First-principles data

Mo3SeCl7 [P3m1]; HSE06; theoretical band gap of the monolayer: 2.57 eV